compound & space group & functional & remark & enthalpy of formation [eV per atom] \\
\hline
MoCo$_{8}$ intermetallic & I4/mmm, no. 139 & GAM & doubtful: it includes the strain energy of another functional's geometry & 0.18 \\
C$_{3}$Hf$_{4}$N & Pm$\bar{3}$m, no. 221 & BEEF-vdW & - & -1.23 \\
Zr$_{3}$Ir$_{2}$AgAl$_{3}$ intermetallic & P$\bar{6}$2m, no. 189 & TM & - & -0.66 \\
cadmium magnesium zinc oxide Cd$_{2}$Mg$_{3}$ZnO$_{6}$ & P1, no. 1 & PBEsol & - & -1.89 \\
lanthanum zinc silicide LaZnSi & I4$_{1}$md, no. 109 & MACE-MPA-0 (machine-learned potential) & - & -0.66 \\
TiPdAl$_{5}$ intermetallic & P4/mmm, no. 123 & BLYP & doubtful: it includes the strain energy of another functional's geometry & -0.45 \\
PdPt$_{5}$Fe$_{2}$ intermetallic & I4/mmm, no. 139 & PET-OMat-S (machine-learned potential) & not the ground state & -0.20 \\
ScCu4Ga & F-43m & r2SCAN+rVV10 & - & -0.29 \\